| Compound | Case | Theory | Remark | Infrared intensity gained (per cell, as that of one line of the same height) [km/mol] |
|---|---|---|---|---|
| OH-terminated α-cristobalite SiO2(101) with 4.9 single Si-OH groups per nm² | gain peak (mostly the antisymmetric C-H stretch of CH3 bonded to N) in the infrared difference spectrum (after less before, reacting groups only, field normal to the surface, 20 cm-1 line width) of the step Ge-O-H* + Hf(NMe2)4 → Ge-O-Hf(NMe2)3* + HNMe2 (earlier: GeCl4 binds at O-H and loses Cl as HCl, then H2O replaces the grafted group's Cl with OH, releasing HCl (three times)), cell covering 1.6 square nanometres | r2SCAN+rVV10 | not checked against measurements; the product may have lower forms | 86 |